Within HSE, a zirconium atom occupying an aluminum lattice site in AlN (charge -1, spin 1, about C3v symmetry, nucleus: N with 4 Al at 1.92 to 1.93 Å and 1 Zr at 2.66 Å, 2.66 Å from the atom with the most spin) is found to have a principal ¹⁴N hyperfine value (smallest in size) of -0.47 MHz, a principal ¹⁴N hyperfine value (middle in size) of -0.47 MHz, a principal ¹⁴N hyperfine value (largest in size) of -2.69 MHz and a core-polarization part of the isotropic ¹⁴N hyperfine coupling of -0.37 MHz.
Within HSE, a pair made of an arsenic atom occupying a nitrogen lattice site and an iron atom occupying a gallium lattice site in GaN (charge -1, spin 2, about C1 symmetry, nucleus: N with 4 Ga at 1.95 to 1.98 Å, 2.69 Å from the atom with the most spin) is found to have a principal ¹⁴N hyperfine value (smallest in size) of 4.12 MHz, a principal ¹⁴N hyperfine value (middle in size) of 4.25 MHz, a principal ¹⁴N hyperfine value (largest in size) of 5.59 MHz and a core-polarization part of the isotropic ¹⁴N hyperfine coupling of -0.25 MHz.
A pair made of a carbon atom occupying a silicon lattice site and a magnesium atom occupying a silicon lattice site in beta-Si3N4 (charge -1, spin 1/2, about C1 symmetry, nucleus: N with 2 Si at 1.70 Å, with the most spin) was studied in HSE, where its principal ¹⁴N hyperfine value (smallest in size) equals -3.29 MHz, its principal ¹⁴N hyperfine value (middle in size) equals -3.93 MHz, its principal ¹⁴N hyperfine value (largest in size) equals 92.2 MHz and its core-polarization part of the isotropic ¹⁴N hyperfine coupling equals -31.6 MHz.
A pair made of a beryllium atom occupying a boron lattice site and a silicon atom occupying a boron lattice site in hexagonal BN (at the measured lattice, charge -1, spin 1/2, about C1 symmetry, nucleus: N with 3 B at 1.44 to 1.45 Å, 3.17 Å from the atom with the most spin) was studied in HSE (remark: this charge is never the stable one), where its principal ¹⁴N hyperfine value (smallest in size) equals 10.5 MHz, its principal ¹⁴N hyperfine value (middle in size) equals 10.5 MHz, its principal ¹⁴N hyperfine value (largest in size) equals 18.2 MHz and its core-polarization part of the isotropic ¹⁴N hyperfine coupling equals -2.18 MHz.